First-principles data

- ErHCl, free-standing 2D crystal, two layers, parallel, Cl over H: r²SCAN+D3(BJ) (remark: doubtful) vacuum work function 4.02 eV
- Co₂AsTe₂, free-standing 2D crystal, two layers, parallel, Te over Co: r²SCAN+rVV10 vacuum work function 4.79 eV
- GaNi₃Te₂, free-standing 2D crystal, two layers, parallel, Te over Te: DFT (LDA) vacuum work function 4.50 eV
- Ti₂PSe₂, free-standing 2D crystal, two layers, parallel, Se over P: rVV10 vacuum work function 5.46 eV